When FeCo (No. 62) is calculated with DFT (PBEsol), the energy of formation is 0.1 eV/atom.
We ran DFT (r2SCAN) on CsRbK4Br6 (No. 12) and found that its energy of formation is -2.1 eV/atom.
We ran DFT (r2SCAN) on CsRbCu2H4 (No. 216) and found that its energy of formation is -0.1 eV/atom.
We ran DFT (PBEsol) on Co2Ag2Sn3 (No. 38) and found that its energy of formation is 0.2 eV/atom.
We ran hybrid DFT (HSE06) on Rb3SbF6 (No. 146) and found that its energy of formation is -2.7 eV/atom.
When Nb5CoZn4 (No. 123) is calculated with hybrid DFT (HSE06), the energy of formation is -0.1 eV/atom.
When Mn7CuO8 (No. 123) is calculated with DFT (PBEsol) (remark: not the ground state), the energy of formation is -1.1 eV/atom.
We ran vdW-DF2 on HgMoF6 (No. 166) and found that its energy of formation is -2.4 eV/atom.
We ran SevenNet-0 (machine-learned potential) on NdCuPb (No. 194) (remark: not the ground state) and found that its energy of formation is -0.4 eV/atom.
We ran DFT-LDA on Mn2FePtNi2 (No. 99) (remark: doubtful: it includes the strain energy of another functional's geometry) and found that its energy of formation is 0.1 eV/atom.
We ran BEEF-vdW on RhAsS (No. 31) and found that its energy of formation is -0.6 eV/atom.
When NbMoAgAl5 (No. 25) is calculated with PET-OMAD-S (machine-learned potential), the energy of formation is -0.3 eV/atom.
We ran PET-OMat-S (machine-learned potential) on In5N2Sb3 (No. 44) (remark: doubtful: it relaxed to a cell whose proportions differ from the given one's by over 8%) and found that its energy of formation is 0.1 eV/atom.
Experimentally, Zn3P2O8 (phase not stated) has a formation enthalpy of -2892 kJ/mol (298 K). When Zn3P2O8 (P-1) is calculated with DFT-LDA (remark: doubtful: it includes the strain energy of another functional's geometry), the energy of formation is -2.2 eV/atom.
We ran MACE-MPA-0 (machine-learned potential) on Ba4TiRu3O12 (R-3m) and found that its energy of formation is -2.3 eV/atom.
When TiRhCoPb (R3m) is calculated with DFT (r2SCAN) (remark: doubtful: it includes the strain energy of another functional's geometry), the energy of formation is -0.3 eV/atom.
We ran r²SCAN+rVV10 on CoRuZrSi2 (No. 22) (remark: doubtful: it includes the strain energy of another functional's geometry) and found that its energy of formation is -0.8 eV/atom.
When ZrTa3Ga2 (Fmm2) is calculated with DFT (r2SCAN), the energy of formation is -0.4 eV/atom.
When Na6H2ClF3 (No. 8) is calculated with hybrid DFT (HSE06), the energy of formation is -1.8 eV/atom.
When CoCuSn2 (P-3m1) is calculated with DFT-LDA (remark: doubtful: it includes the strain energy of another functional's geometry), the energy of formation is -0.1 eV/atom.
When Sc2MnS (No. 63) is calculated with DFT (r2SCAN), the energy of formation is -0.9 eV/atom.
We ran DFT (PBEsol) on GeP2 (Pa-3) and found that its energy of formation is 0.0 eV/atom.
We ran DFT (r2SCAN) on Al8Ge (I4/mmm) and found that its energy of formation is 0.1 eV/atom.
We ran DFT (r2SCAN) on LiScTiCoCu2Al3 (No. 6) and found that its energy of formation is -0.3 eV/atom.
When GdCoPb5 (No. 123) is calculated with PET-OMat-S (machine-learned potential), the energy of formation is 0.0 eV/atom.
When Li2HgGeS3Se (No. 9) is calculated with r²SCAN-L (remark: doubtful: it includes the strain energy of another functional's geometry), the energy of formation is -0.8 eV/atom.
We ran DFT (PBEsol) on Ag3GeF7 (No. 160) and found that its energy of formation is -1.5 eV/atom.
When Y2CoNi3Si4 (P-4m2) is calculated with PET-OMat-S (machine-learned potential), the energy of formation is -0.8 eV/atom.
When Cu4CdSi2S7 (No. 5) is calculated with DFT-LDA (remark: doubtful: it includes the strain energy of another functional's geometry), the energy of formation is -0.6 eV/atom.
When RbYBiH (No. 160) is calculated with hybrid DFT (HSE06), the energy of formation is -0.5 eV/atom.
When V4Co4Zn3Cu (No. 107) is calculated with DFT (PBEsol), the energy of formation is -0.2 eV/atom.
When Hf3PtS8 (No. 164) is calculated with DFT-LDA (remark: doubtful: it includes the strain energy of another functional's geometry), the energy of formation is -1.4 eV/atom.